{"compound": "ScIn3Ga2N6", "space_group": "Cm, #8", "method": "PET-OMAD-S+D3(BJ) (machine-learned potential)", "ΔH_f [eV per atom]": -0.52}
{"compound": "HgBi2", "space_group": "Fmmm, #69", "method": "r2SCAN+rVV10", "remark": "doubtful: it includes the strain energy of another functional's geometry", "ΔH_f [eV per atom]": 0.09}